HSE06-D3(BJ)//r2SCAN+rVV10 gives the reaction Hf(OCH3)2* + 2 F* → Hf vacancy + HfF2(OCH3)2(g) at a top Hf atom (originally bonded to 6 F; already out on the surface, 6.3 Å from its lattice site) on fluorinated (1̄11)-oriented slab of monoclinic HfO₂ with 18.3 × 10¹⁴ fluorine atoms per cm² (surface: rebuilt, cell area: 1.31 nm²) (remark: not checked against measurements; includes a rearrangement of the surface; the surface has many rebuilt forms, and lower ones may exist; the surface is metastable, as it has a lower form) an etch product desorption energy of 2.96 eV.

DFT-HSE06 predicts that W_Ga+F near the a-SiO₂/a-InGaZnO₄ interface (model 2) (4.0 Å from interface 1 on the amorphous InGaZnO₄ side) (remark: one site in one model; includes a wider rearrangement of the stack; an unsure charge correction; not checked against measurements) has a F binding energy relative to interstitial F 7.0 Å into a-InGaZnO₄, positive if bound, E_F at the VBM of a-InGaZnO₄ of 0.94 eV.

ωB97M-V//r2SCAN+rVV10 gives the reaction Zr(NMe2)2* + F* + Ga(NMe2)3(g) → Zr(NMe2)3* + GaF(NMe2)2(g) at a top Zr atom (originally bonded to 6 F) on amorphous ZrF₄ model (cell area 1.39 nm²) (remark: not checked against measurements; a state may be metastable; one site of one small amorphous model) a reaction energy of the ligand's uptake of 0.60 eV.

PBEsol on HSE06 geometries predicts that the C-vacancy pair (C_O–Vac_O) in o-HfO₂ (space group #29) (charge +3, spin 1/2, on the O site with 3 Hf at a mean 2.10 Å and the O site with 4 Hf at a mean 2.18 Å, about C1 symmetry, nucleus: Hf with 5 O at 2.05 to 2.13 Å and 1 C at 2.20 Å, 2.2 Å from the atom with the most spin) (remark: the electron may be partly the host's own; the isotropic part lacks core polarization) has a Hf-177 isotropic HFCC of 50.4 MHz and a ¹⁷⁷Hf anisotropic hyperfine parameter b (A∥ = a + 2b) of 6.99 MHz.

DFT-PBEsol predicts that diffusion of Si-site Sb via Si vacancies in 3C-SiC (path: the lowest for long-range travel, charge 0) (remark: not checked against measurements) has an E_mig of 5.27 eV, a pressure derivative of the migration barrier, dE_m/dP of 10.5 Å³, a strain derivative of the migration barrier for biaxial strain in the (001) plane (tensile positive), minimum over orientations of -295 meV/%, a rate of change of the diffusion barrier with equibiaxial tensile strain in the (001) plane, highest value over orientations of 25 meV/%, a min. dE_m/dε over orientations (uniaxial stress ∥ [110], tensile ε > 0) of -162 meV/% and a highest change in migration barrier per unit tensile strain over all orientations, uniaxial stress along [110] of 95 meV/%.

B3LYP-D4/C-PCM gives the intermediate in the aqueous cleavage of the Ge-H bond of GeH(GeH3)2-H (a cluster model of germanium) by NH2O⁻ (3 further explicit waters, etchant at 1 mol/L, associative path; at this point: adduct) a Ge–H distance to the leaving group of 1.549 Å, a new Ge–O bond length of 2.270 Å and a ∠(new bond, bond to LG) of 82 °.

DFT-r2SCAN gives fluorine interstitial at the 90° Shockley partial in cubic Si (space group #227) (Burgers vector 1/6⟨112⟩, line along ⟨110⟩, glide plane (111), core structure: glide set, with the single-period reconstruction, one defect per 15.4 Å of line) a F nearest-neighbour distance at the dislocation core (q = +1) of 1.79 Å, a net atomic charge of F at the dislocation core from Löwdin population analysis, charge state +1 of -0.41 e, a distance of the lowest-energy site from the dislocation core centre, charge state +1 of 1.2 Å and an excess Voronoi volume of its most stable site in the clean dislocation core, for charge state +1 of 1.1 %.

DFT-r2SCAN predicts that a Zn atom (bonded to 4 O; 3.91 Å from the defect) at an O vacancy (charge 0; the missing O was bonded to 1 Ga and 3 Zn; nearest metals Zn at 1.4 Å, Ga at 1.7 Å, Zn at 1.9 Å, Zn at 2.4 Å and Zn at 3.4 Å) in amorphous Ga-Zn oxide (Ga:Zn = 1:2) (remark: such values missed their lab check; a learned potential made the glass) has a ⁶⁷Zn quadrupole coupling C_Q (eQV_zz/h) of 23.0 MHz and a η_Q of 0.22.

LAK on r2SCAN geometries predicts that an O atom (neighbours Ga at 1.83 Å (which has 4 O), Ga at 1.85 Å (3 O), Ga at 2.02 Å (5 O); 3.01 Å from the defect) at an O vacancy (charge +1; the missing O was bonded to 3 Ga; nearest metals Ga at 1.9 Å, Ga at 2.0 Å, Ga at 2.4 Å, Ga at 2.9 Å and In at 3.7 Å) in non-crystalline In-Ga oxide of metal composition In:Ga = 1:5 (remark: a learned potential made the glass; this form is never the stable one in HSE06) has a s-projected atomic spin population (PAW sphere) of 0.004 electrons and a l = 1 projected spin population in the atom's PAW augmentation sphere of 0.047 electrons.

DFT-r2SCAN predicts that interstitial O near the interface of SiO₂ on the polar faces of GaN (0.2 Å into the GaN from interface 1, the Ga face, (0001), of GaN against SiO2, bonded to 4 Ga at charge +2, bonded to 3 Ga at charge -2, Fermi level at the VBM of GaN, against O2 molecules) (remark: one site in one model; not checked against measurements) has a formation energy of the 0 charge state of 0.09 eV.

r2SCAN on r2SCAN+rVV10 geometries predicts that a C atom (bonded to H and 2 O) of intact adsorbed HCOOH on wurtzite ZnO(101̄0) fluorinated to 11.9 F/nm² (surface concentration Γ = 0.75 nm⁻²) (remark: the surface is metastable, as it has a lower form; at best metastable, as a reacted form is lower; less sure, as electrons probably drifted into a level that the hole pulls down) has a Bader charge of C with the core hole (hole charge included) of 0.49 e and a Bader electrons gained by the adsorbate upon core-hole creation (overestimates the charge transfer) of 0.40.

PW6B95-D3(BJ)//ωB97X-D3(BJ) predicts that the gas-phase reaction Ru(C2H5)Cp(CO)2 + C6H5OH → Ru(OC6H5)Cp(CO)2 + C2H6 (second reactant: a molecular model of a phenolic hydroxyl; surface modeled: an oxidised carbon mask, or a resist) (remark: not checked against measurements) has a TS enthalpy at 298 K relative to separated reactants (singlet pathway, step 1 of 2) of 137.0 kJ mol⁻¹.

HSE06 ΔSCF on r2SCAN+rVV10 geometries gives a Cl atom (bonded to Si; one of 5 alike) of intact adsorbed Si2Cl6 on bare (101) surface of anatase TiO₂ (surface concentration Γ = 0.86 nm⁻²) (remark: its lab check passed, but had no case like this; at best metastable, as a reacted form is lower) a Cl 2p3/2 binding energy (referenced to the vacuum level of the adsorbate-free surface, calibrated to one measured line) of 205.90 eV.

B3LYP-D4/C-PCM predicts that the third transition state in the aqueous cleavage of the Hf-N bond of HfF3-NHHf(OH)3 (a cluster model of the oxidised surface of a nitride of Hf) by H2O2 (keeping its O-O bond) (3 further explicit waters, etchant at 1 mol/L, a path on which the metal first binds the new group; at this point: Hf-N breaks) has a Hf–N distance to the leaving group of 3.378 Å and a modulus of the imaginary frequency ω_i of 91 1/cm.

PBE0-D3(BJ)//ωB97X-D3(BJ) predicts that the gas-phase protolysis SiH(CH3)3 + CH3C(O)OH → SiH(CH3)2(OC(CH3)(O)) + CH4 (remark: the same calculation in ωB97M-V missed its lab check on activation energies) has a ΔH‡ (298 K, singlet path, vs. separated reactants) of 145.3 kJ mol⁻¹.

DFT-r2SCAN gives a Ga vacancy near the Al₂O₃/Ga-terminated GaAs(001) interface (d = 0.1 Å from interface 1 on the GaAs side, upper GaAs (001) face with cation termination contacting Al₂O₃, 2×As + 3×O coordination) (remark: one site in one model; a metastable level in HSE06; includes a wider rearrangement of the stack; the defect moves or rebonds away from this site; not converged with the cell's size; the same calculation in HSE06 missed its lab check) a thermodynamic charge transition level ε(+1/0) referenced to the GaAs valence band maximum of 0.16 eV.